r²SCAN+U run on Ce5Ta2O12 [C2/m] finished: magnetic moment = 0.00 μB per atom